First-principles data

BaMgPdGa2 (Imm2) by r2SCAN meta-GGA → plasma frequency ωp 4.11 eV, Fermi-surface rms average of vF 6.00 ×10⁵ m/s, ρ0 × λ 18.8 ×10⁻¹⁶ Ω m², lowest plasma frequency ωp 3.78 eV, ħω_p (max) 4.44 eV, ρ × λ (best axis) 17.0 ×10⁻¹⁶ Ω m²
SrLaCo2Si2 (P4mm) by r2SCAN meta-GGA → plasma frequency ωp 2.04 eV, Fermi-surface rms average of vF 2.40 ×10⁵ m/s, ρ0 × λ 30.4 ×10⁻¹⁶ Ω m², lowest plasma frequency ωp 1.87 eV, ħω_p (max) 2.11 eV, ρ × λ (best axis) 28.0 ×10⁻¹⁶ Ω m²
Sc2Co3Al9 (Cmcm) by r2SCAN meta-GGA → plasma frequency ωp 2.92 eV, Fermi-surface rms average of vF 3.40 ×10⁵ m/s, ρ0 × λ 21.0 ×10⁻¹⁶ Ω m², lowest plasma frequency ωp 2.24 eV, ħω_p (max) 3.25 eV, ρ × λ (best axis) 16.9 ×10⁻¹⁶ Ω m²
YW2Si2 (I4/mmm) by r2SCAN meta-GGA → plasma frequency ωp 4.36 eV, Fermi-surface rms average of vF 4.38 ×10⁵ m/s, ρ0 × λ 12.3 ×10⁻¹⁶ Ω m², lowest plasma frequency ωp 4.21 eV, ħω_p (max) 4.44 eV, ρ × λ (best axis) 11.3 ×10⁻¹⁶ Ω m²
CaPtZn2 (Cmcm) by r2SCAN meta-GGA → plasma frequency ωp 4.81 eV, Fermi-surface rms average of vF 5.84 ×10⁵ m/s, ρ0 × λ 14.3 ×10⁻¹⁶ Ω m², lowest plasma frequency ωp 3.29 eV, ħω_p (max) 5.84 eV, ρ × λ (best axis) 11.0 ×10⁻¹⁶ Ω m²
ZnPd2PtO6 (Cmmm) by r2SCAN meta-GGA → plasma frequency ωp 0.51 eV, Fermi-surface rms average of vF 1.51 ×10⁵ m/s, ρ0 × λ 335 ×10⁻¹⁶ Ω m², lowest plasma frequency ωp 0.36 eV, ħω_p (max) 0.69 eV, ρ × λ (best axis) 178 ×10⁻¹⁶ Ω m²
Rb2CdNpO6 (Fm-3m) by r2SCAN meta-GGA → plasma frequency ωp 1.85 eV, Fermi-surface rms average of vF 2.23 ×10⁵ m/s, ρ0 × λ 33.1 ×10⁻¹⁶ Ω m², transport spin polarization -97 %
Co2Zn3Si (Fd-3m) by r2SCAN meta-GGA → plasma frequency ωp 2.27 eV, Fermi-surface rms average of vF 3.11 ×10⁵ m/s, ρ0 × λ 30.6 ×10⁻¹⁶ Ω m²
SrPt2Cu3 (P6/mmm) by r2SCAN meta-GGA → plasma frequency ωp 5.24 eV, Fermi-surface rms average of vF 7.60 ×10⁵ m/s, ρ0 × λ 14.1 ×10⁻¹⁶ Ω m², lowest plasma frequency ωp 4.85 eV, ħω_p (max) 5.94 eV, ρ × λ (best axis) 11.4 ×10⁻¹⁶ Ω m²
PdPtCuSn (F-43m) by r2SCAN meta-GGA → plasma frequency ωp 7.60 eV, Fermi-surface rms average of vF 9.64 ×10⁵ m/s, ρ0 × λ 8.24 ×10⁻¹⁶ Ω m²
YNbAsO (P4/nmm) by r2SCAN meta-GGA → plasma frequency ωp 3.22 eV, Fermi-surface rms average of vF 4.16 ×10⁵ m/s, ρ0 × λ 27.1 ×10⁻¹⁶ Ω m², lowest plasma frequency ωp 0.24 eV, ħω_p (max) 3.94 eV, ρ × λ (best axis) 18.2 ×10⁻¹⁶ Ω m²
Sc3AsSe2 (C2/m) by r2SCAN meta-GGA → plasma frequency ωp 4.06 eV, Fermi-surface rms average of vF 5.11 ×10⁵ m/s, ρ0 × λ 16.2 ×10⁻¹⁶ Ω m², lowest plasma frequency ωp 3.73 eV, ħω_p (max) 4.23 eV, ρ × λ (best axis) 15.0 ×10⁻¹⁶ Ω m²
Y4Mg3 (I4/mmm) by r2SCAN meta-GGA → plasma frequency ωp 2.64 eV, Fermi-surface rms average of vF 3.49 ×10⁵ m/s, ρ0 × λ 28.2 ×10⁻¹⁶ Ω m², lowest plasma frequency ωp 1.90 eV, ħω_p (max) 2.94 eV, ρ × λ (best axis) 23.9 ×10⁻¹⁶ Ω m²
MgPdAg (Cm) by r2SCAN meta-GGA → plasma frequency ωp 6.46 eV, Fermi-surface rms average of vF 10.7 ×10⁵ m/s, ρ0 × λ 13.1 ×10⁻¹⁶ Ω m², lowest plasma frequency ωp 4.99 eV, ħω_p (max) 7.83 eV, ρ × λ (best axis) 9.41 ×10⁻¹⁶ Ω m²
V3AuN (Cmmm) by r2SCAN meta-GGA → plasma frequency ωp 2.15 eV, Fermi-surface rms average of vF 1.74 ×10⁵ m/s, ρ0 × λ 19.5 ×10⁻¹⁶ Ω m², lowest plasma frequency ωp 1.57 eV, ħω_p (max) 2.67 eV, ρ × λ (best axis) 13.1 ×10⁻¹⁶ Ω m²
ZrGeAs (P4/nmm) by r2SCAN meta-GGA → plasma frequency ωp 5.10 eV, Fermi-surface rms average of vF 7.95 ×10⁵ m/s, ρ0 × λ 16.0 ×10⁻¹⁶ Ω m², lowest plasma frequency ωp 2.35 eV, ħω_p (max) 6.03 eV, ρ × λ (best axis) 11.7 ×10⁻¹⁶ Ω m²